gas-phase reaction ScBr3 → ScBr2 + Br by a collision-limit estimate on ωB97M(2)//PBE0-D3(BJ) with Lindemann falloff (remark: not checked against measurements) -> log10 of an upper bound on the rate constant in s⁻¹ (300 °C, in 100 Pa of N2) -24.8
In-Ga-Zn oxide (amorphous, 4:1:1 metal atomic ratio), O atom (neighbours Ga at 1.94 Å (which has 6 O), In at 2.16 Å (6 O), In at 2.26 Å (6 O), In at 2.55 Å (6 O)), defect-free, quenched sample 4, 1 eV broadening, energy scale calibrated to ZnO's measured peak by r²SCAN with a full core hole (remark: not checked against measurements; a learned potential made the glass) -> peak cross-section of the O K-edge absorption (1st of 2 peaks) 0.92 Mb, peak cross-section of the O K-edge absorption (2nd of 2 peaks) 0.79 Mb
amorphous In-Ga-Zn oxide (In:Ga:Zn = 1:4:1), Ga atom (bonded to 5 O; to 4 O without the defect; 3.49 Å from the defect) at an O vacancy (charge +2; the missing O was bonded to 3 Ga; nearest metals Ga at 1.8 Å, Ga at 2.1 Å, Ga at 2.3 Å, In at 2.8 Å and Ga at 3.3 Å) by r2SCAN (remark: not checked against measurements; a learned potential made the glass; includes a lasting rearrangement of the glass; without the cell's charged background, about 0.2 eV higher per unit of positive charge; with the core hole its sign may differ) -> initial-state Ga 1s binding-energy shift (relative to its element's mean in the defect-free film) -0.12 eV, initial-state Ga 1s binding-energy shift (relative to the same atom without the defect) 0.16 eV
polar Pca2₁ ZrO₂ with cation-site fractions of 3.12% Gd and 3.12% Ta, stress-free, one quasi-random Zr30GdTaO64 cell, single domain, axis 1 the long one and 3 along the polarization as counted from fluorite by r2SCAN (remark: not checked against measurements) -> elastic constant C44 85 GPa, elastic constant C55 81 GPa, elastic constant C66 119 GPa
non-crystalline Ga-Zn oxide of metal composition Ga:Zn = 1:2, O atom (bonded to 1 Ga and 2 Zn; 3.27 Å from the defect) at an O vacancy holding one H (charge +1; as H on metal; the missing O was bonded to 2 Ga and 2 Zn; nearest metals Ga at 1.7 Å, Zn at 2.5 Å, Zn at 2.7 Å, Zn at 3.4 Å and Ga at 3.6 Å) by HSE06 on r²SCAN geometries (remark: such values missed their lab check; a learned potential made the glass; includes a lasting rearrangement of the glass) -> quadrupole coupling C_Q of ¹⁷O 5.15 MHz
the gas-phase dissociation SnMe2F⁺ → SnMe2 + F⁺ by ωB97M-V//ωB97X-D3(BJ) (remark: not checked against measurements) -> dissociation energy at 0 K 14.39 eV
TiHNF adsorbed on TiN(100) exposing both N and Ti atoms by rev-vdW-DF2 -> net Bader charge on the adsorbate -0.77 e, work function change on adsorption (one adsorbate per 1.07 nm²) 0.54 eV, highest harmonic wavenumber of the adsorbate 1283 cm-1
near-interfacial oxygen vacancy in the Al₂O₃/GaN(0001) system, 0.8 Å into the amorphous Al2O3 from interface 1, the Ga face, (0001), of GaN against Al2O3, total charge +1, reaction: H in the O vacancy → the vacancy + H on a nearby anion by r²SCAN + transition-state theory with a kT/h prefactor (remark: one path at one site in one model; the products have a lower arrangement; not checked against measurements) -> log10 of the zero-point-corrected reverse rate per second (at 125 °C) 7.1, log10 of the zero-point-corrected reverse rate per second (at 400 °C) 9.7
adlayer of ScCp on Sc/Si-terminated ScSi(010) (axes c < a < b), 1.6 nm² cell by optB88-vdW//rev-vdW-DF2 (remark: not checked against measurements) -> mean formation energy per adsorbate (0.6 per nm², against Sc(s), CH4(g) and H2(g)) 4.45 eV, mean formation energy per adsorbate (2.5 per nm², against Sc(s), CH4(g) and H2(g)) 3.73 eV, mean formation energy per adsorbate (3.1 per nm², against Sc(s), CH4(g) and H2(g)) 3.69 eV, mean formation energy per adsorbate (3.8 per nm², against Sc(s), CH4(g) and H2(g)) 3.75 eV, mean formation energy per adsorbate (4.4 per nm², against Sc(s), CH4(g) and H2(g)) 3.88 eV
In-Ga-Zn oxide (amorphous, 1:3:2 metal atomic ratio), Ga atom (bonded to 4 O; 3.64 Å from the defect) at interstitial H (charge -1; as a hydroxyl; nearest metals Ga at 2.5 Å, Zn at 2.5 Å, Ga at 2.6 Å, In at 3.0 Å and Zn at 3.4 Å) by HSE06 on r²SCAN geometries (remark: such values missed their lab check; a learned potential made the glass; metals trap two of the electrons, and in HSE06 such forms are almost never as stable as charge +1) -> quadrupole coupling C_Q of ⁷¹Ga 15.9 MHz
one Ru atom on free-standing single-layer h-BN with one missing B atom, under 2% biaxial tensile strain, where it lands by r²SCAN+rVV10 (remark: this method missed its lab check) -> distance from the sheet's mid-plane 1.11 Å
4H-SiC, missing C atom, in its lowest form at each charge by HSE06 (remark: not checked against measurements) -> transition level above the valence band top at a hydrostatic volume change of -1.5% (+2/+1) 1.675 eV, transition level above the valence band top at a hydrostatic volume change of +1.5% (+2/+1) 1.718 eV, transition level above the valence band top at +2% biaxial strain in the (001) plane (+2/+1) 1.628 eV, transition level above the valence band top at -1% strain under uniaxial stress along [100] in the most favourable orientation (+2/+1) 1.561 eV, transition level above the valence band top at +1% strain under uniaxial stress along [100] in the most favourable orientation (+2/+1) 1.644 eV